Calculated properties

Tl2CrF6 in P-3m1, no. 164, (11-20) face, film thickness 8.7 Å / HISS / calculated VBM–CBM gap: 2.80 eV
HfCrFeAl in F-43m / hybrid DFT (HSE06) (remark: doubtful) / calculated VBM–CBM gap: 1.43 eV
BaSrTe2 in R3m, no. 160, (11-20) face, film thickness 11.7 Å / hybrid DFT (HSE06) / calculated VBM–CBM gap: 2.56 eV
ZrNiSi2 in Cmcm, no. 63, (1 0 0) face, film thickness 9.2 Å / DFT (r2SCAN) / calculated VBM–CBM gap: 0.00 eV